Calculated properties

## rutile TiO2, point defect Os_{Ti}, charge +3, spin 1/2, about D2h symmetry, nucleus: Ti with 6 O at 1.91 to 2.09 Å, 3.64 Å from the atom with the most spin, mean of 4 alike
PBEsol on HSE06 geometries results
remark: hardly checked against measurements for such a metal
isotropic part of the ⁴⁷Ti hyperfine tensor: -3.56 MHz
axial component of the ⁴⁷Ti hyperfine tensor, (A∥ − a_iso)/2: -0.45 MHz